Computed values

compound, space group, case, method, result
Cu3AsS4, P-43m, "P substituting for Cu, 1 in 12", DFT (r2SCAN), average DOS within approximately ±0.4 eV of the Fermi level 0.334 states/eV per atom
Pd2Au12AlIn, Cmmm, -, DFT (PBEsol), average DOS within approximately ±0.4 eV of the Fermi level 0.337 states/eV per atom; highest Gamma-point phonon wavenumber of the calculated cell 193.1 cm^-1; ΔE_mix vs. I4/mmm PdAu₆In and I4/mmm PdAu₆Al 5.660 meV/atom